Calculated properties

[DFT-HSE06] an As vacancy near the interface of pseudomorphic Al0.25Ga0.75As on GaAs(001), 2.1 Å into the Al0.25Ga0.75As from interface 1, at a site bonded to 1 Al + 3 Ga (remark: one site in one model; shallow levels aren't counted): stable charge with the Fermi level at the VBM of GaAs = 1 e, stable charge with the Fermi level at the CBM of GaAs = -3 e
[DFT-HSE06] As replacing Ga near the interface of Al2O3 on As-terminated GaAs(001), 8.1 Å toward the GaAs interior from interface 2, at the lower, As-terminated (001) face of GaAs against Al2O3, 4 As neighbour shell (remark: one site in one model; shallow levels aren't counted): stable charge with the Fermi level at the VBM of GaAs = 2 e, stable charge with the Fermi level at the CBM of GaAs = 0.00 e